Calculated properties

formula; symmetry; method; enthalpy of formation [eV atom⁻¹]
LaNi4Al6; P-6m2; r2SCAN; -0.59